We ran PBEsol on Nb4Rh4SbP3 (P-43m) and found that its isotropic aggregate V_P is 5.175 km/s, its speed of sound (shear waves, polycrystal) is 1.563 km/s and its θ_D^el is 206.0 K.